DFT results

Ca3BiTe (Cmce, orthorhombic)
functional: r2SCAN+rVV10
shear modulus: 24.5 GPa
Young's modulus: 60.0 GPa
Poisson ratio: 0.22
density: 4.66 g/cm³
hydrostatic bulk modulus: 35.5 GPa
universal anisotropy index: 0.34

FeCo4Ir (P4/mmm, tetragonal)
functional: r2SCAN
shear modulus: 111 GPa
Young's modulus: 284 GPa
Poisson ratio: 0.28
density: 11.3 g/cm³
hydrostatic bulk modulus: 216 GPa
universal anisotropy index: 1.1

GeNTe (C2/m, monoclinic)
functional: r2SCAN+rVV10
shear modulus: 11.7 GPa
Young's modulus: 28.5 GPa
Poisson ratio: 0.22
density: 4.38 g/cm³
hydrostatic bulk modulus: 11.6 GPa
universal anisotropy index: 24

Ag7Zn (Fm-3m, cubic)
functional: r2SCAN
shear modulus: 27.2 GPa
Young's modulus: 74.9 GPa
Poisson ratio: 0.38
density: 10.1 g/cm³
hydrostatic bulk modulus: 104 GPa
universal anisotropy index: 2.0

CaY2Mg3 (P4/mmm)
functional: r2SCAN
shear modulus: 23.0 GPa
Young's modulus: 57.2 GPa
Poisson ratio: 0.24
density: 2.79 g/cm³
hydrostatic bulk modulus: 36.9 GPa
universal anisotropy index: 2.1

Mg2TeSe (I-42d)
functional: r2SCAN+rVV10
shear modulus: 15.0 GPa
Young's modulus: 40.5 GPa
Poisson ratio: 0.35
density: 3.59 g/cm³
hydrostatic bulk modulus: 44.3 GPa
universal anisotropy index: 1.2

MgCrF5 (P21/c, monoclinic)
functional: r2SCAN+U
shear modulus: 40.5 GPa
Young's modulus: 97.5 GPa
Poisson ratio: 0.20
density: 3.44 g/cm³
hydrostatic bulk modulus: 51.5 GPa
universal anisotropy index: 1.2

AgCoF6 (P-1, triclinic)
functional: r2SCAN+U+rVV10
shear modulus: 20.8 GPa
Young's modulus: 52.7 GPa
Poisson ratio: 0.27
density: 4.65 g/cm³
hydrostatic bulk modulus: 35.1 GPa
universal anisotropy index: 4.9

Si(SO4)2 (C2/m, monoclinic)
functional: r2SCAN+rVV10
shear modulus: 15.3 GPa
Young's modulus: 38.9 GPa
Poisson ratio: 0.27
density: 2.82 g/cm³
hydrostatic bulk modulus: 16.9 GPa
universal anisotropy index: 16

FeBPO4(OH)2 (P3221, trigonal)
functional: r2SCAN+U
shear modulus: 38.1 GPa
Young's modulus: 101 GPa
Poisson ratio: 0.32
density: 3.13 g/cm³
hydrostatic bulk modulus: 94.4 GPa
universal anisotropy index: 0.38

V2Ga3Al4 (C2/m, monoclinic)
functional: r2SCAN
shear modulus: 62.9 GPa
Young's modulus: 161 GPa
Poisson ratio: 0.28
density: 5.27 g/cm³
hydrostatic bulk modulus: 120 GPa
universal anisotropy index: 1.2

Cs2NaInF6 (Fm-3m, cubic)
functional: r2SCAN
shear modulus: 21.9 GPa
Young's modulus: 55.8 GPa
Poisson ratio: 0.27
density: 4.90 g/cm³
hydrostatic bulk modulus: 40.6 GPa
universal anisotropy index: 0.05
experiment: density 4.87 g/cm³ (K2NaCrF6 type, X-ray density)

La3Zn2In (P4/mmm)
functional: r2SCAN
shear modulus: 23.7 GPa
Young's modulus: 61.2 GPa
Poisson ratio: 0.29
density: 6.56 g/cm³
hydrostatic bulk modulus: 49.3 GPa
universal anisotropy index: 1.2

La2NiS (Cmcm, orthorhombic)
functional: r2SCAN
shear modulus: 22.8 GPa
Young's modulus: 60.6 GPa
Poisson ratio: 0.33
density: 6.17 g/cm³
hydrostatic bulk modulus: 53.7 GPa
universal anisotropy index: 2.6

La12ScMg3 (P4/mmm, tetragonal)
functional: r2SCAN
shear modulus: 19.9 GPa
Young's modulus: 48.2 GPa
Poisson ratio: 0.21
density: 5.39 g/cm³
hydrostatic bulk modulus: 27.7 GPa
universal anisotropy index: 0.26

Sc3Rh4 (R-3, rhombohedral)
functional: r2SCAN
shear modulus: 42.8 GPa
Young's modulus: 118 GPa
Poisson ratio: 0.38
density: 8.09 g/cm³
hydrostatic bulk modulus: 158 GPa
universal anisotropy index: 1.6

LaAu2GaAl4 (P4/nmm, tetragonal)
functional: r2SCAN
shear modulus: 57.8 GPa
Young's modulus: 146 GPa
Poisson ratio: 0.26
density: 7.52 g/cm³
hydrostatic bulk modulus: 102 GPa
universal anisotropy index: 0.20

TiNb2Ge2 (P4/mbm, tetragonal)
functional: r2SCAN
shear modulus: 108 GPa
Young's modulus: 270 GPa
Poisson ratio: 0.25
density: 7.67 g/cm³
hydrostatic bulk modulus: 176 GPa
universal anisotropy index: 0.09

BaGe3 (P63/mmc, hexagonal)
functional: r2SCAN
shear modulus: 18.9 GPa
Young's modulus: 48.4 GPa
Poisson ratio: 0.28
density: 5.66 g/cm³
hydrostatic bulk modulus: 34.3 GPa
universal anisotropy index: 0.30

CaTiAs2 (R-3m, rhombohedral)
functional: r2SCAN
shear modulus: 47.9 GPa
Young's modulus: 119 GPa
Poisson ratio: 0.25
density: 4.66 g/cm³
hydrostatic bulk modulus: 78.2 GPa
universal anisotropy index: 0.96

Mn2(PO4)(P2O7) (P-1)
functional: r2SCAN+U
shear modulus: 48.3 GPa
Young's modulus: 121 GPa
Poisson ratio: 0.25
density: 3.29 g/cm³
hydrostatic bulk modulus: 77.4 GPa
universal anisotropy index: 0.69

Ba2Fe2O5 (dibarium ferrite) (Imma, orthorhombic)
functional: r2SCAN+U
shear modulus: 54.1 GPa
Young's modulus: 140 GPa
Poisson ratio: 0.29
density: 5.85 g/cm³
hydrostatic bulk modulus: 113 GPa
universal anisotropy index: 0.40

TaFeIrGa (F-43m)
functional: r2SCAN
shear modulus: 80.5 GPa
Young's modulus: 216 GPa
Poisson ratio: 0.34
density: 14.4 g/cm³
hydrostatic bulk modulus: 225 GPa
universal anisotropy index: 1.2

Cs2PBr5 (I4mm)
functional: r2SCAN+rVV10
shear modulus: 7.2 GPa
Young's modulus: 18.2 GPa
Poisson ratio: 0.26
density: 3.88 g/cm³
hydrostatic bulk modulus: 12.8 GPa
universal anisotropy index: 0.62

WPd6Cu (P4/mmm, tetragonal)
functional: r2SCAN
shear modulus: 83.9 GPa
Young's modulus: 222 GPa
Poisson ratio: 0.32
density: 12.7 g/cm³
hydrostatic bulk modulus: 207 GPa
universal anisotropy index: 1.1

Pd5Cu6Au (Cmmm)
functional: r2SCAN
shear modulus: 51.4 GPa
Young's modulus: 140 GPa
Poisson ratio: 0.36
density: 11.5 g/cm³
hydrostatic bulk modulus: 172 GPa
universal anisotropy index: 5.1

Mn5Ti3O16 (Cm, monoclinic)
functional: r2SCAN+U
shear modulus: 82.9 GPa
Young's modulus: 209 GPa
Poisson ratio: 0.26
density: 4.42 g/cm³
hydrostatic bulk modulus: 143 GPa
universal anisotropy index: 0.21

Cu3CoS4 (I-42m)
functional: r2SCAN
shear modulus: 21.8 GPa
Young's modulus: 60.5 GPa
Poisson ratio: 0.38
density: 4.58 g/cm³
hydrostatic bulk modulus: 87.6 GPa
universal anisotropy index: 0.78

V2Ir3Ga (P4/mmm, tetragonal)
functional: r2SCAN
shear modulus: 123 GPa
Young's modulus: 318 GPa
Poisson ratio: 0.30
density: 15 g/cm³
hydrostatic bulk modulus: 260 GPa
universal anisotropy index: 0.42

Zr2NiSi (Amm2, orthorhombic)
functional: r2SCAN
shear modulus: 65.5 GPa
Young's modulus: 171 GPa
Poisson ratio: 0.30
density: 6.40 g/cm³
hydrostatic bulk modulus: 143 GPa
universal anisotropy index: 1.4

CaTi(PO4)2 (C2/c, monoclinic)
functional: r2SCAN
shear modulus: 52.3 GPa
Young's modulus: 129 GPa
Poisson ratio: 0.23
density: 3.17 g/cm³
hydrostatic bulk modulus: 72.5 GPa
universal anisotropy index: 0.83

Ca4GeN4 (P-1, triclinic)
functional: r2SCAN
shear modulus: 44.7 GPa
Young's modulus: 116 GPa
Poisson ratio: 0.30
density: 3.51 g/cm³
hydrostatic bulk modulus: 95.3 GPa
universal anisotropy index: 1.9